Computed values

Within DFT-r2SCAN, La$_2$CuO$_4$ (lanthanum copper oxide) (space group Cmce) (+3% strain applied along the [010] axis) is found to have a lattice constant a of 5.275 Å, a lattice constant b of 13.52 Å, a lattice constant c of 5.405 Å, a density of 6.987 g/cm³, a mean distance to the nearest neighbour of 2.170 Å and a shortest distance from O to its first shell of neighbours of 1.893 Å. Experiment gives La2CuO4 (distorted K2NiF4 type, Cmce) a = 3.807, c = 13.17 Å (pseudo-tetragonal cell, on the paper's own axes). Experiment gives unstrained La2CuO4 (Cmce) a density of 7.03 g/cm³ (single crystal, annealed in N2).
CdHgZn6Te8 (space group Cm) was studied in DFT-r2SCAN, where its lattice constant a equals 30.01 Å, its lattice constant b equals 4.386 Å, its lattice constant c equals 7.587 Å, its density equals 5.932 g/cm³, its mean distance to the nearest neighbour equals 2.671 Å and its β of the conventional cell equals 104.6 °.
Within DFT-r2SCAN, SnPbCu$_2$La$_2$ (space group P$\bar{6}$m2) (under biaxial strain of +0.8% in the (0001) plane) is found to have a lattice constant a of 4.640 Å, a lattice constant c of 8.274 Å, a density of 7.867 g/cm³, a mean distance to the nearest neighbour of 2.911 Å, a shortest distance from Pb to its first shell of neighbours of 2.679 Å and a longest distance from Pb to its first shell of neighbours of 2.679 Å.
Within DFT-PBEsol, CrNb$_2$Ta$_3$C$_6$ (space group P3m1) is found to have a lattice constant a of 3.127 Å, a lattice constant c of 15.00 Å, a density of 11.15 g/cm³, a mean distance to the nearest neighbour of 2.182 Å, a shortest distance from C to its first shell of neighbours of 2.103 Å and a longest distance from C to its first shell of neighbours of 2.235 Å.
Within DFT-HSE06, thortveitite-type scandium digermanate (space group C2/m) is found to have a lattice constant a of 6.558 Å, a lattice constant b of 8.730 Å, a lattice constant c of 4.922 Å, a density of 4.195 g/cm³, a mean distance to the nearest neighbour of 1.802 Å and a β of the conventional cell of 102.7 °.
Pt$_3$NiCaS$_5$O$_3$ (space group Cm) was studied in DFT-r2SCAN (remark: not the ground state), where its lattice constant a equals 11.44 Å, its lattice constant b equals 6.707 Å, its lattice constant c equals 7.900 Å, its density equals 6.072 g/cm³, its mean distance to the nearest neighbour equals 2.188 Å and its β of the conventional cell equals 126.3 °.
CsCdCoH6 (space group P312) (at 12 GPa) was studied in DFT-HSE06, where its lattice constant a equals 4.516 Å, its lattice constant c equals 5.609 Å, its density equals 5.200 g/cm³, its mean distance to the nearest neighbour equals 1.665 Å, its shortest distance from H to its first shell of neighbours equals 1.501 Å and its longest distance from H to its first shell of neighbours equals 1.501 Å.
Within DFT-r2SCAN, CdPb$_3$SeTe$_3$ (space group Cm) (under biaxial strain of +3% in the (001) plane) is found to have a lattice constant a of 15.25 Å, a lattice constant b of 4.575 Å, a lattice constant c of 7.635 Å, a density of 7.579 g/cm³, a mean distance to the nearest neighbour of 2.996 Å and a shortest distance from Cd to its first shell of neighbours of 2.789 Å.